When threefold vacancy beside Ti and Mg in polar HfO2 at Δμ(O) = −2 eV is calculated with VASP (PBEsol, Makov-Payne), the thermal depth of the first trapped electron is 1.50 eV, the E_relax for the first trapped electron is 0.819 eV, the effective correlation energy U is 0.734 eV and the binding energy E_b is 1.89 eV.